| crystal | symmetry | case | lab value | method | calculated VBM–CBM gap [eV] |
|---|---|---|---|---|---|
| InAlN<sub>2</sub> | #156 | - | Al0.5In0.5N (alloy, wurtzite, P63mc): optical gap 2.56 eV (film, sputtered on sapphire, degenerate n-type 10^20-10^21 cm-3, Burstein-Moss shifted) | TASK | 1.92 |
| TaMo<sub>3</sub>Te<sub>8</sub> | #187 | - | - | rev-vdW-DF2 | 0.00 |
| GeBiSbSe<sub>4</sub> | #160 | - | - | PBE+D3(BJ) | 0.00 |
| Cd<sub>2</sub>SSe | #156 | - | - | HSE06 | 1.64 |
| MgCuAsBr | #123 | - | - | PBEsol+D3(BJ) | 0.00 |
| CsLaCl4 | R-3m | at 3 GPa | - | HSE06 | 6.03 |
| YSc2AlN4 | P4/mmm | - | - | r2SCAN | 0.60 |
| rock-salt SrSe | Fm-3m | - | band gap 3.81 eV (NaCl structure, 2 K, indirect, X-Gamma) | MS2 | 2.59 |
| SnCdO<sub>2</sub> | #6 | pressure: 1.5 GPa | - | rev-vdW-DF2 | 0.00 |
| HfZr2TiO8 | I-4 | - | - | WC | 3.36 |
| TiWCo4 | R-3m | - | - | WC | 0.00 |
| NbTiSiGe | #6 | - | - | LDA | 0.00 |